LDA run on Co14Al23Ge (P1) finished: DOS within ~0.4 eV of EF = 0.567 states/eV per atom
PBEsol run on ScCu5 (F-43m) finished: DOS within ~0.4 eV of EF = 0.515 states/eV per atom
PBEsol run on Pt2Pd7 (P-31m) finished: DOS within ~0.4 eV of EF = 1.666 states/eV per atom
HSE06 run on MgVRu2 (P4/mmm) finished: DOS within ~0.4 eV of EF = 0.516 states/eV per atom